{"compound": "tin adatom on copper (100)", "method": "transition-state theory on RPBE with r2SCAN+rVV10's prefactor", "remark": "the same calculation in r2SCAN+rVV10 missed its lab check on barriers", "hopping rate per path in the easiest direction at 25 °C [s⁻¹]": 130000, "hopping rate per path in the easiest direction at 100 °C [s⁻¹]": 3.8e+06, "hopping rate per path in the easiest direction at 250 °C [s⁻¹]": 1.8e+08, "hopping rate per path in the easiest direction at 400 °C [s⁻¹]": 1.5e+09}